Calculated properties

Q: What does r2SCAN+rVV10 give for Fm-3m Pb(100) on I-42m Cu2ZnGeSe4(001) (remark: this method failed a lab check: work of separation)?
A: The interfacial work of separation is 0.58 J m-2.

Task: estimate the r2SCAN+rVV10 result for PbFCl-type LaSF (001) on top of zinc-blende ZnTe (100).
Answer: interfacial work of separation 0.30 J m-2, d_min (film–substrate) 2.54 Å and interface dipole -0.27 eV

Task: estimate the r2SCAN+rVV10 with HSE06 band edges result for cubic ZnSe (100) with a cubic YN (100) overlayer.
Answer: band offset VBM(YN) − VBM(ZnSe) -0.14 eV and band offset CBM(YN) − CBM(ZnSe) -1.41 eV

Q: What does r2SCAN+rVV10 give for tetragonal MgF2 (100) on top of orthorhombic LaGaO3 (100)?
A: The interfacial work of separation is 1.65 J m-2, the d_min (film–substrate) is 1.95 Å and the interface dipole is 1.34 eV.